DFT results

Ba₂MnB₂O₆ (100) [#12], 12.5 Å film by DFT-r2SCAN (remark: not the ground state) => electron affinity 0.6 eV
monoclinic Ba₂BiSbO₆ (010), 9.0 Å film by DFT (LDA) => electron affinity 4.1 eV
Fr₄RbBr₅ (100) [#71], 7.7 Å film by DFT-PBEsol => electron affinity 1.9 eV
VS2 [Cmce], sheet, 2 layers by r2SCAN+D3(BJ) => electron affinity 5.8 eV